Calculated properties

PbCd₂ZnSe₄ [P1], P1 order with 58% unlike pairs by PET-OMat-S+D3(BJ) (machine-learned potential) => polycrystalline shear modulus in the Voigt-Reuss-Hill approximation 11.62 GPa, Hill Young's modulus EH 31.29 GPa, maximum zone-centre phonon frequency ω_max of the modelled cell 224.9 cm^-1, VRH Poisson's ratio 0.347, polycrystalline longitudinal sound velocity 2.820 km s⁻¹, S-wave velocity of the polycrystalline material 1.366 km s⁻¹
K₂VCl₅Br [I4mm] by vdW-DF2 => density of states within about 0.2 eV of the Fermi energy 0.677 states/eV per atom, spin polarisation near the Fermi level 100 %, maximum local spin moment 1.050 μ_B